Q: What does DFT (PBEsol) give for the (10-10) face of C14 LuMg2 (5.1 Å film)?
A: The near-Fermi-level density of states (DOS, window half-width ≈ 0.2 eV) is 1.182 states/eV per atom.

Q: What does r2SCAN meta-GGA give for a neutral W vacancy defect (VW) in orthorhombic Pt5W (space group Cmmm, #65) (36-atom cell, Pt-rich)?
A: The energy of formation is -0.19 eV.

Q: What does TASK give for KZrO3 (space group C2/m) (remark: doubtful)?
A: The m_h* (harmonic average over directions) is 3.192 m_0.

Q: What does HSE06+D3(BJ) give for Bi substituting for Sn (BiSn) (site 2 of 4) in trigonal Sn4GeS4Se6 (space group P3m1, #156) (1 in 12) (remark: doubtful: it includes the strain energy of another functional's geometry)?
A: The ΔE_sub is 1.44 eV.

Task: estimate the MS-PBEl result for the (001) face of orthorhombic Ni5Si (space group Pmmn, #59) (9.8 Å film).
Answer: net spin moment 0.35 μB per atom

Task: estimate the r2SCAN meta-GGA result for tetragonal Ag3RhSc4 (space group P4/mmm, #123).
Answer: near-Fermi-level density of states (DOS, window half-width ≈ 0.4 eV) 0.760 states/eV per atom

Task: estimate the rev-vdW-DF2 result for a free-standing 2D crystal of trigonal GeSeTe (space group P3m1, #156) (1 layer).
Answer: formation energy 0.07 eV per atom

Q: What does r2SCAN+D4 give for As substituting for S (AsS) (next to 1 Sb) in triclinic Cu2Ba3Rb2Sb2S10 (space group P-1, #2) (1 in 20)?
A: The net spin magnetic moment per cell is 1 μ_B and the maximum spin magnetic moment on a single atom is 0.413 μ_B.

Task: estimate the N12 result for a neutral Sb vacancy defect (VSb) (site 3 of 3) in monoclinic In6P2AsSb3 (space group Pm, #6) (24-atom cell, from the pure elements) (remark: doubtful: it includes the strain energy of another functional's geometry).
Answer: energy of formation 1.92 eV

Q: What does rVV10 give for the (11-20) surface of YGaN2 (space group P3m1) (3.5 Å film)?
A: The ionization energy is 3.85 eV.

Task: estimate the HSE06 hybrid DFT result for the (110) face of tetragonal Sc2SbTe (space group P4/mmm, #123) (8.7 Å film) (remark: doubtful).
Answer: near-Fermi-level density of states (DOS, window half-width ≈ 0.2 eV) 0.373 states/eV per atom

Task: estimate the r2SCAN+rVV10 result for monoclinic Ge2Sb4SeTe7 (space group Pm, #6).
Answer: unit-cell parameter a 7.293 Å, unit-cell edge length b 4.212 Å and lattice parameter c 14.16 Å

Task: estimate the HSE06 hybrid DFT result for orthorhombic W4V8Zr4C5N3 (space group Fmm2, #42) (remark: doubtful: it includes the strain energy of another functional's geometry).
Answer: energy relative to the composition-weighted average of ZrV2WN2 and ZrV2WC2 in their Pmma forms 19.88 meV per atom

Q: What does DFT (PBEsol) give for Ge substituting for V in alpha-V2O5 (space group Pmmn) (1 in 8)?
A: The net spin magnetic moment per cell is 1 μ_B and the maximum spin magnetic moment on a single atom is 0.628 μ_B.

Q: What does DFT (PBEsol) give for Zr substituting for Ti (ZrTi) (site 3 of 3) in trigonal Al2CrTi3C2 (space group P3m1, #156) (1 in 12)?
A: The near-Fermi-level density of states (DOS, window half-width ≈ 0.4 eV) is 0.489 states/eV per atom.

Q: What does r2SCAN+rVV10 give for hexagonal HCoOCl (space group P63mc, #186)?
A: The net spin moment is 0.75 μB per atom.